Relaxed structures from a DFT study of these cases:
- a Ga vacancy with added H near the interface of Al2SiO5 on GaN(0001)
- a Ga vacancy near the interface of Al2SiO5 on GaN(0001)

They can include metastable forms and reference structures, such as a clean host or a free molecule. Learned potentials proposed many of the starting structures, and made any amorphous part.

A periodic cell (Al30Ga75H4N75O76Si15), relaxed in r2SCAN:
275
Lattice="11.4785 0 0 -0.4415 11.47 0 0.5053 -0.5656 23.5528" pbc="T T T"
N 3.595 0.921 0.032
N 7.242 8.599 0.048
N 0.479 1.661 0.079
N 2.705 3.961 0.083
N 8.083 5.54 0.076
N 10.291 7.832 0.063
N 0.996 10.126 0.051
N 9.387 10.862 0.087
Ga 8.462 0.699 0.538
Ga 5.391 1.493 0.498
Ga 3.634 7.525 0.544
Ga 7.577 3.733 0.581
Ga 4.519 4.509 0.576
Ga 1.414 5.29 0.617
Ga 9.883 5.994 0.61
Ga 6.702 6.818 0.628
Ga 5.851 9.819 0.577
Ga 2.818 10.551 0.603
Ga 2.256 2.192 0.698
Ga 10.713 3.003 0.683
Ga 0.589 8.32 0.664
Ga 8.944 9.066 0.728
Ga -0.325 11.372 0.731
N 8.471 0.678 2.505
N 5.399 1.443 2.479
N 7.598 3.736 2.536
N 4.514 4.491 2.548
N 3.616 7.555 2.538
N 5.847 9.876 2.537
N 2.296 2.188 2.62
N 10.695 2.977 2.617
N 1.424 5.289 2.573
N 9.828 6.031 2.57
N 6.725 6.805 2.584
N 0.562 8.327 2.596
N 8.949 9.093 2.643
N 2.758 10.615 2.563
N -0.346 11.374 2.647
Ga 6.711 0.182 3.185
Ga 3.647 0.921 3.207
Ga 8.912 2.462 3.193
Ga 5.831 3.224 3.179
Ga 2.752 3.996 3.197
Ga 11.145 4.767 3.231
Ga 8.048 5.524 3.196
Ga 4.948 6.282 3.177
Ga 1.883 7.055 3.237
Ga 10.274 7.809 3.241
Ga 7.157 8.588 3.215
Ga 4.078 9.334 3.188
Ga 1.004 10.109 3.248
Ga 9.352 10.888 3.244
Ga 0.534 1.695 3.267
N 6.715 0.181 5.143
N 8.92 2.461 5.146
N 5.829 3.227 5.134
N 4.945 6.288 5.135
N 4.069 9.35 5.149
N 3.629 0.929 5.164
N 0.534 1.693 5.208
N 2.739 3.988 5.156
N 11.139 4.759 5.172
N 8.044 5.524 5.151
N 1.864 7.059 5.182
N 10.261 7.827 5.186
N 7.153 8.593 5.165
N 0.983 10.119 5.193
N 9.359 10.888 5.186
Ga 11.568 -0.092 5.845
Ga 8.476 0.688 5.814
Ga 5.388 1.451 5.797
Ga 2.308 2.208 5.822
Ga 10.683 2.976 5.805
Ga 7.593 3.736 5.781
Ga 4.506 4.509 5.781
Ga 1.429 5.27 5.806
Ga 9.813 6.036 5.793
Ga 6.704 6.801 5.782
Ga 3.639 7.565 5.801
Ga 0.55 8.338 5.837
Ga 8.918 9.097 5.814
Ga 5.826 9.866 5.801
Ga 2.751 10.616 5.832
N 5.374 1.458 7.744
N 7.592 3.736 7.733
N 4.494 4.511 7.731
N 1.426 5.275 7.749
N 9.821 6.04 7.732
N 6.695 6.806 7.732
N 3.636 7.564 7.743
N 11.552 -0.093 7.804
N 8.482 0.69 7.762
N 2.293 2.204 7.788
N 10.685 2.978 7.754
N 0.554 8.356 7.787
N 8.915 9.098 7.766
N 5.82 9.873 7.751
N 2.735 10.613 7.796
Ga 8.04 5.539 8.323
Ga 6.706 0.192 8.378
Ga 3.627 0.923 8.421
Ga 0.511 1.696 8.413
Ga 8.924 2.476 8.397
Ga 5.812 3.248 8.374
Ga 2.741 4.005 8.401
Ga 11.143 4.762 8.374
Ga 4.934 6.283 8.409
Ga 1.881 7.059 8.397
Ga 10.258 7.827 8.379
Ga 7.14 8.589 8.393
Ga 4.068 9.327 8.432
Ga 9.336 10.873 8.447
Ga 0.97 10.137 8.481
N 8.057 5.558 10.247
N 6.697 0.223 10.307
N 5.801 3.266 10.319
N 11.154 4.763 10.324
N 1.886 7.059 10.325
N 10.28 7.822 10.315
N 7.122 8.586 10.337
N 3.617 0.918 10.389
N 0.483 1.693 10.378
N 8.931 2.497 10.36
N 2.725 4.005 10.363
N 4.926 6.263 10.363
N 4.069 9.302 10.373
N 9.29 10.872 10.422
N 0.94 10.169 10.49
Ga 5.382 1.47 10.948
Ga 2.267 2.21 10.903
Ga 7.582 3.806 10.865
Ga 9.814 6.048 10.868
Ga 6.699 6.787 10.907
Ga 8.425 0.722 11.002
Ga 10.685 3.014 10.999
Ga 4.484 4.512 11.048
Ga 1.427 5.306 10.972
Ga 0.562 8.318 10.951
Ga 8.893 9.034 11.031
Ga 5.819 9.894 10.973
Ga 11.458 -0.056 11.09
Ga 3.629 7.536 11.119
Ga 2.78 10.581 11.084
H 9.013 8.747 12.524
O 7.551 3.857 12.714
O 9.78 5.702 12.714
O 6.828 6.431 12.694
O 5.959 10.363 12.698
O 5.43 1.815 12.809
O 2.197 2.089 12.763
O 0.897 8.103 12.757
O 3.223 10.299 12.819
O 11.01 0.414 12.941
O 8.305 1.097 12.876
O 11.083 3.178 12.9
O 4.142 4.161 12.892
O 1.2 5.446 12.87
O 3.572 7.084 12.893
Al 7.076 2.292 13.41
Al 0.581 1.791 13.545
Al 11.138 4.859 13.489
Al 8.181 5.453 13.531
Al 3.827 2.158 13.623
Al 2.146 6.688 13.79
Al 9.449 0.225 13.975
O 8.095 10.115 14.121
Si 0.475 8.806 14.159
Si 6.395 10.087 14.195
O 1.113 10.282 14.23
Al 6.302 7.03 14.302
Si 2.737 10.681 14.296
Si 4.253 4.734 14.422
O 10.43 8.725 14.509
O 3.427 0.769 14.581
O 8.071 7.017 14.672
O 5.936 8.637 14.697
O 5.551 5.547 14.846
O 8.799 4.488 14.877
Al 8.772 8.617 14.922
O 7.071 2.479 15.081
O 4.04 3.215 15.109
O 2.957 5.52 15.091
O 1.18 7.597 15.092
O 0.766 1.776 15.226
O 6.434 -0.287 15.289
O 11.237 5.28 15.261
O 9.654 0.819 15.561
O 3.274 9.96 15.641
Si 9.814 4.787 16.021
Al 0.136 6.804 16.441
Al 1.101 0.772 16.536
O 8.709 9.23 16.509
Si 6.668 2.548 16.577
Al 3.59 2.456 16.78
O 10.177 3.398 16.829
O 0.713 10.534 16.771
O 5.298 1.681 16.886
Al 6.137 -0.041 16.952
O 1.901 3.507 16.985
Al 2.859 5.107 16.953
O 9.74 6.145 16.951
Al 9.502 1.437 17.137
O 2.745 0.923 17.23
Al 2.831 10.595 17.202
O 6.796 3.944 17.311
O 1.51 6.19 17.402
O 7.613 1.417 17.477
O 11.261 8.136 17.523
Al 0.325 3.227 17.637
O 4.114 3.961 17.708
O 3.926 6.64 17.677
O 6.761 6.816 17.772
O 11.401 1.4 17.881
Si 8.298 9.683 17.948
O 6.701 10.138 17.927
Si 0.487 9.47 17.966
O 4.383 10.836 18.072
Al 8.494 6.716 18.247
O 2.131 9.127 18.171
O 9.445 -0.26 18.323
Al 2.431 7.369 18.425
Si 5.346 6.912 18.519
Al 5.632 4.118 18.608
O 8.567 8.4 18.904
O 9.2 2.49 19.099
O 11.386 4.061 19.117
O 8.88 5.252 19.241
Al 5.446 10.017 19.225
O 11.376 10.261 19.216
Al 10.865 0.2 19.263
O 4.954 8.303 19.275
Al 7.577 1.736 19.409
Si 9.809 4.002 19.546
O 6.237 2.832 19.647
O 5.405 5.608 19.559
O 7.076 0.145 20.049
O 2.078 6.971 20.029
O 10.714 0.921 20.93
O 5.347 10.013 21.077
O 10.142 3.703 21.182
O 1.77 -0.376 21.336
O 7.794 2.098 21.285
O 1.458 2.554 21.3
O 2.335 4.726 21.288
O 9.382 7.265 21.322
O 8.035 9.84 21.336
O 4.65 2.664 21.411
O 0.276 6.004 21.447
O 6.348 7.509 21.354
O 2.927 9.027 21.375
Si 6.289 2.972 21.502
Al 0.474 4.211 21.518
O 6.73 4.516 21.502
Al 5.672 5.885 21.509
Si 2.421 6.357 21.473
O 4.053 6.677 21.502
O 0.228 8.637 21.458
Si 6.753 10.785 21.495
Al 4.606 8.431 21.551
Al 9.505 2.104 21.675
Al 7.936 8.125 21.697
Al 0.871 0.992 21.782
Al 3.077 3.217 21.788
Si 1.518 9.578 21.828
Si 10.875 7.296 21.856
H 4.043 0.349 22.565
H 8.532 4.984 22.609
H 9.893 10.225 22.62
N 7.187 -0.344 23.259
N 6.345 2.683 23.398
N 2.313 6.515 23.361
N 9.481 1.915 23.513
N 11.687 4.151 23.482
N 5.478 5.713 23.531
N 4.631 8.733 23.505
